Crystal  Symmetry  Case  Functional  Remark  Result  measured
Zr₃BN  Cmcm, orthorhombic  -  r2SCAN  -  mass density 6.59 g/cm³; signed distance to the hull of all other phases (positive above) 74 meV/atom; cohesive energy 6.67 eV per atom; density of states at the Fermi level 0.53 per eV per atom  -
CuHgSe₂  I-42d, tetragonal  -  r2SCAN  -  shear modulus 14 GPa; modulus of elasticity in tension 38 GPa  -
Al₂V₂O₇  C2/c, monoclinic  -  r2SCAN+U  without scattering by spins  κL along a at 300 K (BTE, r2SCAN+U) 4.86 W/m-K; b-axis lattice thermal conductivity κl at T = 300 K from Boltzmann transport theory at the r²SCAN+U level 5.02 W/m-K; phonon thermal conductivity in the c direction at 300 K from the BTE with r2SCAN+U force constants 4.58 W/m-K; maximum directional κL at 300 K from the r2SCAN+U phonon Boltzmann transport equation 5.02 W/m-K; directionally averaged isotopically pure lattice thermal conductivity κ_lat at 300 K from the Boltzmann transport equation with r²SCAN+U 4.77 W/m-K  -
B2 NiIn  -  -  r2SCAN, from the optical spectrum  -  free-carrier plasma frequency ωp 6.97 eV  -
Na₂MgGeO₄  Pc, monoclinic  -  HSE06  -  computed minimum direct energy gap 5.27 eV  -
MnFeGa  Pnma, orthorhombic  -  r2SCAN  -  V/N 13 Å3/atom  -
rhombohedral PrAlO₃  -  -  r2SCAN  -  mass density 6.67 g/cm³; signed distance to the hull of all other phases (positive above) -98 meV/atom  -
HoMgSn  I4/mmm, tetragonal  -  r2SCAN, from the optical spectrum  -  free-carrier plasma frequency ωp 3.20 eV  -
BiCo₂O₆  P-31m, trigonal  -  HSE06  the magnetic order is undecided  site magnetic moment (max.) 0.94 μ_B; saturation magnetic polarisation Js 0.00 T; FM stabilisation energy against the most favourable competing order 0.0 meV per magnetic atom  -
zinc-blende GaP  F-43m  (110) surface  r2SCAN  -  surface formation energy 0.9 J/m^2  surface energy = 0.94 J/m² ((110) face, fracture energy, fracture experiments)
SrInBi  Pnma, orthorhombic  -  r2SCAN+rVV10  -  spin polarization P of the electric current (P < 0 for minority spin) 0.00 %; root-mean-square band velocity at EF 3.65 10⁵ m/s; smallest principal plasma frequency 1.09 eV; ρλ product 103.9 10⁻¹⁶ Ω m²; best-axis resistivity scaling figure of merit ρ0 × λ 72.2 10⁻¹⁶ Ω m²; ρλ along the worst axis 161.5 10⁻¹⁶ Ω m²  -
sulvanite-type Cu₃NbSe₄  -  -  HSE06  -  V/N 24 Å3/atom  -
(100) Sr₃Zn₄Al₂ surface  C2/m, monoclinic  -  r2SCAN  -  E_vac − EF 2.6 eV  -
Sr₂LaFe₂O₇  I4/mmm, tetragonal  -  r2SCAN+U  -  mass density 5.85 g/cm³; signed distance to the hull of all other phases (positive above) 7 meV/atom; density of states at the Fermi level 0.08 per eV per atom  -
SnVO₄  Cmmm, orthorhombic  -  HSE06  -  HSE06 BTE mean free path Λ50 at 50% thermal conductivity accumulation at 300 K 24.1 nm; 4-phonon scattering normalised by total scattering for heat-transporting modes at 300 K (phonon Boltzmann equation, HSE06 hybrid DFT) 8.3 %  -
ZrAl₃C₃  P6₃/mmc, hexagonal  -  r2SCAN  -  net magnetic moment μ 0.0 μ_B/atom  -
BaRhP  P2₁3, cubic  -  G0W0 from r2SCAN  -  τe at 2 eV (G₀W₀) 9.2 fs; λ_IMFP of electrons at an energy of 2 eV (G0W0) 1.9 nm; λ_IMFP of electrons at an energy of 5 eV (G0W0) 0.6 nm; hot-hole lifetime at 2 eV (G0W0) 5.4 fs; hole IMFP at 2 eV (G0W0) 0.5 nm  -
kesterite Cu2ZnSnSe4  I-4  -  r2SCAN+rVV10  -  mass density 5.72 g/cm³; signed distance to the hull of all other phases (positive above) 8 meV/atom; cohesive energy 3.49 eV per atom  density = 5.68 g/cm³ (tetragonal, experimental)
ZnC₃O₃N₅H₅  Cc, monoclinic  -  r2SCAN+rVV10  -  shear modulus 14 GPa; modulus of elasticity in tension 37 GPa  -
YMn₂O₆  P-31m, trigonal  -  r2SCAN  -  computed E_gap 0.0 eV  -
Y4AsS3  Pm-3m  (100) surface  r2SCAN  -  surface formation energy 0.7 J/m^2  -
Tb₃GaTe₂  Immm, orthorhombic  -  r2SCAN  -  shear modulus 35 GPa; modulus of elasticity in tension 89 GPa  -
BaPbSi2O6  Cmcm  -  r2SCAN, of the electrons alone, at long wavelengths  -  birefringence 0.075; refractive index (RI) 1.787  -
Li2P2S6  P21/c  -  r2SCAN+rVV10  -  formation energy -0.7 eV per atom  -